Simulation summary

A (100) film of Sr2NiO3Cl (about 8 Å thick, with Co for the outermost Ni) was studied in HSE06 (remark: doubtful), where its calculated band gap equals 1.1 eV.

ordered Sr0.5Ca0.5O2 (C2/m) was studied in LDA, where its m_e* equals 0.70 m0.

A sheet of NbSiSe (P4/nmm) (3 layers) was studied in HISS+SOC, where its calculated band gap equals 0.0 eV.

The (110) surface of Ta4MoCr (P4/mmm) (6.7 Å film) was studied in r2SCAN+rVV10, where its DOS within ~0.2 eV of E_F equals 1.100 states/eV per atom.

The (110) surface of Ru5V4Zr (P4/mmm) (d_slab = 6.3 Å) was studied in r²SCAN, where its workfunction equals 4.6 eV.

Within r2SCAN+D3(BJ), SbAsTe3 (C2/m) is found to have a unit cell dimension a of 14.73 Å, a cell parameter along the b axis of 4.147 Å and a unit-cell parameter c of 10.33 Å.

Ga substituting for Zn in B2 YZn (Pm-3m) (1 in 16) was studied in r²SCAN, where its ΔE_sub equals -0.7 eV.

As substituting for Si (9-fold site) in Nb5Si3 (Fmmm) (1 of 12 replaced) was studied in LDA, where its DOS within ~0.4 eV of E_F equals 0.469 states/eV per atom.

Within r2SCAN+SOC, a neutral Sc-on-Pd antisite defect (next to 3 Mg, 6 Pd, 4 Sc and 1 Sn) in SnPd4Sc2Mg (R-3m) (supercell size: 32 atoms) is found to have a DOS within ~0.4 eV of E_F of 0.485 states/eV per atom.

Within HSE06, Sc substituting for Ti in NiAs-type TiSe (P63/mmc) (1 in 18) (remark: doubtful: it includes the strain energy of another functional's geometry) is found to have a ΔE_sub of -0.9 eV.

Within HSE12s+SOC, Sc2Zr3TiNb2C8 (C2/m) is found to have a DOS within ~0.4 eV of E_F of 0.131 states/eV per atom.

Within HSE06, a neutral Pt vacancy in a sheet of MnPt3O8 (36-atom cell) (remark: not the ground state; doubtful: the run may have ended in a false, metastable or unconverged electronic or spin state) is found to have an ionization potential of 8.3 eV.

Within LDA, Zn substituting for Cu (site 2 of 4) in Cu4Ag3 (I4mm) (doped with 12.5% zinc) is found to have a DOS within ~0.4 eV of E_F of 0.291 states/eV per atom.

The (110) surface of Y8C4Bi (C2/m) (d_slab = 3.5 Å) was studied in HSE06, where its workfunction equals 2.4 eV.

Within HSE06+D3(BJ), NiI3 (R-3) is found to have a spin polarisation of the electronic states near the Fermi level of 95.20 % and a largest single-site spin moment (m_max) of 1.319 μ_B.

Within PBEsol, Zn substituting for Ga in Ga2AgLiS4 (I-42m) (1 of 8 replaced) (remark: doubtful) is found to have a net spin magnetization integrated over the cell of 0.952 μ_B.

Within HSE06, a (100) film of InPt4 (~9 Å slab cut parallel to {310} of the cubic parent structure, with Pd occupying the outermost Pt sites) is found to have a calculated band gap of 0.0 eV.

Within r²SCAN, ordered Sn6Ge0.5Si0.5O8 (P3m1) is found to have a unit cell dimension a of 7.384 Å and a unit-cell parameter c of 11.96 Å.

Within MACE-MPA-0 (machine-learned potential), the (001) surface of ε-FeSi (P213) (d_slab = 8.8 Å) is found to have a surface energy of 2.1 J m⁻².

The (110) surface of DyAsO4 (I41/amd) (5.0 Å film) was studied in PBEsol, where its average nearest-neighbor distance equals 1.794 Å and its vertical distance between the film's topmost and bottommost nuclei equals 4.443 Å.

Lu substituting for Y in YTaN2 (R-3m) (1 in 7) was studied in r²SCAN, where its DOS within ~0.4 eV of E_F equals 0.320 states/eV per atom.

Ag4TeO4S (P213) was studied in DD-RSH-CAM, where its calculated maximum gap around the Fermi energy equals 2.375 eV and its calculated energy of the lowest unoccupied state relative to the highest occupied state equals 2.375 eV.

The (10-10) surface of InSnBr3 (R-3) (4.5 Å film) was studied in optPBE-vdW, where its CBM depth below vacuum equals 3.1 eV.

Within r²SCAN, PtFeHf2Sb2 (I-42d) is found to have a unit cell dimension a of 6.224 Å and a unit-cell parameter c of 12.31 Å.